Calculated properties

Q: What does r2SCAN give for the Σ17(410) Cu GB with C_i at site 1, C_Cu at the loose site and O_Cu at the tight site?
A: The grain boundary expansion is 1.30 angstrom and the specific resistance is 1.271 fΩ m².